Calculated properties

With a mean-field microkinetic model on r²SCAN+rVV10//rev-vdW-DF2 (worse than guessing on published processes), we obtain for ABC-type thermal IrAl ALD on Al/Ir-terminated IrAl(110) (A: Ir(acac)3, B: Al(CH₃)₃, C: H₂) (doses: 10 Pa for 2 s then 100 Pa for 10 s then 100 Pa for 10 s, with 5 s purges, acac: acetylacetonate) (remark: this model missed its lab check; the model has no sink for the precursor's carbon, so any that stays limits growth; the cycles deposit an excess of the co-reactant's metal, with solid Al4C3 favoured; the co-reactant alone keeps depositing its own metal) a net Al gain per ALD cycle at a substrate temperature of 400 °C of 3.8 atoms/nm² and a net Ir gain per ALD cycle at a substrate temperature of 400 °C of 0.012 atoms/nm².